A Ca_{i}^{0} center in Ca2Pt4AgGa3 [P-4m2] (40-atom cell, from the pure elements) was studied in TM (remark: doubtful: it includes the strain energy of another functional's geometry), where its formation energy equals 1.0 eV.
Within HSE06 hybrid DFT, a H_{i}^{0} center in K2Zn3O4 [C2/c] (36-atom cell, from the pure elements) (remark: doubtful: it includes the strain energy of another functional's geometry) is found to have a formation energy of 1.6 eV.